First-principles data

We ran rev-vdW-DF2 on the band of the Ru-C stretch of CH bonded to two C and Ru (one mode per cell) at the reacting site after the step RuCp2 → C10H9Ru* + H* (RuCp2 dissociates at a C-H bond of a ring) on bare (0001)-oriented Ru (1.0 nm² per periodic cell) (remark: such values missed their lab check in r2SCAN+rVV10; the product may have lower forms) and found that its harmonic frequency is 369 cm-1. When the band of the umbrella of CH3 bonded to Si (2 modes per cell) at the reacting site after the step O-H* + SiMe3(NEt2) → O-SiMe2(NEt2)* + CH4 on α-cristobalite SiO2(101) surface with 4.9 single silanol groups per nm² (1.6 nm² per periodic cell) is calculated with r²SCAN+rVV10 (remark: such values missed their lab check in r2SCAN+rVV10; the product may have lower forms), the mean harmonic wavenumber weighted by IR intensity is 1275 cm-1 and the harmonic frequency with H replaced by D is 1014 cm-1. When B on Mg's site next to Na on Mg's site in MgO in Fm-3m (charge -1, Cs symmetry, local vibrational mode: the 2nd highest of 3) is calculated with HSE06 at r²SCAN's lattice (remark: its lab check passed, but had no case like this), the harmonic vibrational frequency is 788 cm-1. When a gain peak (mostly the antisymmetric C-H stretch of CH3 bonded to N; the 2nd highest in wavenumber of 3 such) in the infrared difference spectrum (after less before, reacting groups only, field normal to the surface, 20 cm-1 line width) of the step Hf(NMe2)4 → Hf(NMe2)3* + NMe2* on GaN(10-10) (bare) (1.0 nm² per periodic cell) is calculated with r²SCAN+rVV10 (remark: the product may have lower forms), the harmonic frequency is 3015 cm-1. We ran HSE06 at r²SCAN's lattice on Mg_Ga–Si_Ga in beta-gallium sesquioxide (charge 0, at a 6-fold site of Ga and a 4-fold site of Ga, C1 symmetry, local vibrational mode: the highest of 4, mainly a stretch of O-Si) (remark: its lab check passed, but had no case like this) and found that its harmonic vibrational frequency is 940 cm-1. When the band of the symmetric C-H stretch of CH3 bonded to N (3 modes per cell) at the reacting site after the step N-H* + Hf(NEtMe)4 → N-Hf(NEtMe)3* + HNEtMe on (2×1)-reconstructed Si(100) surface with each dimer capped by one NH2 and one H and all NH2 on the same side of the row (1.2 nm² per periodic cell) is calculated with r²SCAN+rVV10 (remark: the product may have lower forms), the mean harmonic wavenumber weighted by IR intensity is 2928 cm-1, the anharmonic frequency (Morse estimate) is 2792 cm-1 and the harmonic frequency with H replaced by D is 2103 cm-1. When the band of the symmetric Si-C stretch of CH3 bonded to Si (one mode per cell) at the reacting site after the step SiMe3Cl → SiMe3* + Cl* on adsorbate-free (-111) face of monoclinic-phase HfO2 (1.3 nm² per periodic cell) is calculated with GGA-PBEsol (remark: such values missed their lab check in r2SCAN+rVV10; the product may have lower forms), the harmonic frequency is 609 cm-1. We ran r²SCAN on Ge_In–Si_In in cubic diindium trioxide (charge +2, C1 symmetry, local vibrational mode: the 4th highest of 5 found about its light atoms, mainly a stretch of O-Si) (remark: its lab check passed, but had no case like this) and found that its harmonic vibrational frequency is 701 cm-1 and its ω_harm (defect ²⁸Si → ³⁰Si) is 698 cm-1. When Ga_Si–Mg_Si in 4H-carborundum (4H polytype, charge 0, Cs symmetry, local vibrational mode: the highest of 3, mostly of atoms other than the defect's Mg, in a phonon gap) is calculated with PBEsol at r²SCAN's lattice (remark: its lab check passed, but had no case like this), the harmonic vibrational frequency is 654 cm-1. When the band of the N-H stretch of hydrogen-bonded NH2 bonded to Hf and Si (one mode per cell) at the reacting site after the step N-H* + HfCl4 → N-HfCl3* + HCl on β-Si3N4(0001) with NH2 and NH coverages of 6.0 and 6.0 nm⁻² (1.5 nm² per periodic cell) is calculated with GGA-PBEsol (remark: such values missed their lab check in r2SCAN+rVV10; the product may have lower forms), the harmonic frequency is 3163 cm-1. When the band of the antisymmetric Mo-O stretch of O bonded to Mo (one mode per cell) at the reacting site after the step O-H* + MoO2Cl2 → O-MoO2Cl* + HCl on Si0.5Ge0.5(100), with OH on each dimer's Si and H on its Ge, on alternate sides of the row (1.2 nm² cell) is calculated with GGA-PBEsol (remark: one random arrangement of the alloy; the product may have lower forms), the harmonic frequency is 942 cm-1. When the band of the C-C stretch of CH bonded to two C (mixed with the bend of CH bonded to Al and two C; bend of CH bonded to two C and Ru; the 4th highest in wavenumber of 4 such; one mode per cell) at the reacting site after the step RuCp2 → Ru(C5H5)* + C5H5* on bare (111)-oriented Al (1.1 nm² per periodic cell) is calculated with rev-vdW-DF2 (remark: such values missed their lab check in r2SCAN+rVV10; the product may have lower forms), the harmonic frequency is 996 cm-1. We ran HSE06 at r²SCAN's lattice on V_O–H_i in cubic yttrium sesquioxide (charge -1, C1 symmetry, local vibrational mode: the 2nd highest of 3) and found that its harmonic vibrational frequency is 1123 cm-1. We ran GGA-PBEsol on the band of the rock of NH2 bonded to two Mo (mixed with the twist of NH2 bonded to two Mo; the lower in wavenumber of 2 such; one mode per cell) at the reacting site after the step NH3 → NH2* + H* (NH3 dissociates at a bond to H) on Mo(110) bearing 0.5 ML O at threefold hollow sites in a (2×1) arrangement (1.1 nm² per periodic cell) (remark: such values missed their lab check in r2SCAN+rVV10; the product may have lower forms) and found that its harmonic frequency is 645 cm-1. We ran r²SCAN+rVV10 on the band of the antisymmetric Ir-O stretch of O bonded to two Ir and Ru (one mode per cell) at the reacting site after the step RuCp2 → Ru(C5H5)* + C5H5* on Ir(111) with 0.25 ML of O in fcc hollows, (2×2) (1.0 nm² per periodic cell) (remark: such values missed their lab check in r2SCAN+rVV10; the product may have lower forms) and found that its harmonic frequency is 306 cm-1 and its harmonic frequency with H replaced by D is 304 cm-1. When the band of the antisymmetric Al-N stretch of N bonded to three Al and Hf (mixed with the Hf-N stretch of N bonded to three Al and Hf; the highest in wavenumber of 3 such; one mode per cell) at the reacting site after the step Hf(NMe2)4 → Hf(NMe2)3* + NMe2* on AlN(10-10) (bare) (0.9 nm² per periodic cell) is calculated with HSE06-D3(BJ) (remark: the product may have lower forms), the harmonic frequency is 788 cm-1. We ran GGA-PBEsol on the band of the O-H stretch of weakly hydrogen-bonded OH bonded to Ga (one mode per cell) at the reacting site before the step O-H* + MoO2Cl2 → O-MoO2Cl* + HCl on amorphous InGaZnO4 with 6.9 OH/nm² (1.2 nm² per periodic cell) (remark: such values missed their lab check in r2SCAN+rVV10; one small patch, and a learned potential made the glass) and found that its harmonic frequency is 3478 cm-1. We ran HSE06 at r²SCAN's lattice on Hf_Al–O_i in α-aluminum(III) oxide (charge -1, C1 symmetry, local vibrational mode: the 2nd highest of 3, mostly of atoms other than the defect's O) (remark: its lab check passed, but had no case like this) and found that its vibrational wavenumber in the harmonic approximation using a cell with 80 sites and a single k point is 950 cm-1. When a gain peak (mostly the S-H stretch of weakly hydrogen-bonded SH bonded to Ge) in the infrared difference spectrum (after less before, reacting groups only, field normal to the surface, 20 cm-1 line width) of the step S-H* + Hf(NMe2)4 → S-Hf(NMe2)3* + HNMe2 on (2×1)-reconstructed Ge(100) surface with each dimer capped by one SH and one H and all SH on the same side of the row (1.3 nm² per periodic cell) is calculated with r²SCAN+rVV10 (remark: the product may have lower forms), the harmonic frequency is 2495 cm-1. When Be_Ga–Te_As in zinc blende gallium monoarsenide in No. 216 (charge 0, C3v symmetry, local vibrational mode: the highest of 2, 2-fold degenerate) is calculated with RPBE at r²SCAN's lattice, the vibrational wavenumber in the harmonic approximation using a cell with 64 sites and a single k point is 525 cm-1. We ran RPBE at r²SCAN's lattice on Si_Zr in m-zirconium(IV) oxide (charge -1, C1 symmetry, local vibrational mode: the 2nd highest of 2, mainly a stretch of O-Si) (remark: its lab check passed, but had no case like this; may lie within the host's longitudinal optical band) and found that its harmonic vibrational frequency is 794 cm-1. When N_S–V_S in 2H-moly disulfide in No. 194 (2H polytype, at the measured lattice, charge 0, Cs but nearly C3v symmetry, local vibrational mode: the 2nd highest of 3) is calculated with r²SCAN, the harmonic vibrational frequency is 686 cm-1 and the ν̃_harm (¹⁴N → ¹⁵N at the defect's N) is 665 cm-1. We ran GGA-PBEsol on the band of the W-O stretch of O bonded to C and W (mixed with the symmetric W-C stretch of C bonded to Mo, O and three W; 2 modes per cell) at the reacting site after the step Mo(CO)6 → Mo(CO)5* + CO* on bare W(110) (1.1 nm² cell) (remark: such values missed their lab check in r2SCAN+rVV10; the product may have lower forms) and found that its mean harmonic wavenumber weighted by IR intensity is 371 cm-1.